Q: What does r²SCAN give for an O vacancy with added N near the interface of amorphous SiO2 on amorphous InGaZnO4 (model 2) (1.7 Å into the amorphous SiO2 from interface 1) (remark: one site in one model; includes a wider rearrangement of the stack; not checked against measurements)?
A: The passivation reaction energy (negative if exothermic) exchanging atoms with N2 molecules (Fermi level at mid-gap of amorphous InGaZnO4) is 0.37 eV and the passivation reaction energy (negative if exothermic) from NH3, releasing 3/2 H2 (Fermi level at mid-gap of amorphous InGaZnO4) is 1.36 eV.